| Formula | Symmetry | Method | Density [g/cm³] | Energy above competing phases [meV/atom] | Cohesive energy [eV/atom] |
|---|---|---|---|---|---|
| PdCsCl3 | Pm-3m | r²SCAN+rVV10 | 4.61 | -44 | 3.27 |